Simulation summary

Calculations on a surface Ga atom (bonded to 5 O; 4.4 Å below the adsorbate-free surface's top heavy atom) beside reacted SiMe3Cl (split into C3H9Si (on O) and Cl (on In)) on amorphous InGaZnO4 surface with OH at an areal density of 6.9 nm⁻² (coverage 0.86 × 10¹⁴ cm⁻²) with HSE06 ΔSCF on r2SCAN+rVV10 geometries (remark: its lab check passed, but had no case like this; one small patch, and a learned potential made the glass; the surface is metastable, as it has a lower form; other products may be lower) yield a core-level Ga 2p3/2 binding-energy shift (relative to the substrate's own line) of 0.35 eV.